Calculated properties

| formula | space group | system | theory | remark | result | measured |
|---|---|---|---|---|---|---|
| Co (cobalt) | Fm-3m, #225 | (243) surface plane, unreconstructed, vicinal to (111) | RPBE on rescaled PBEsol geometries | not checked against measurements | surface energy σ 2.1 J/m² | Co (Fm-3m): mean surface energy = 1.95 J/m² (solid-vapour, near melting point) |
| excess Bi atom in non-crystalline Ta50N32O18 | - | relaxed from the largest voids, mean over sites | PBEsol on r²SCAN geometries | not checked against measurements; a learned potential made the glass | formation energy in the Bi-rich limit (bulk Bi reference) 1.63 eV | - |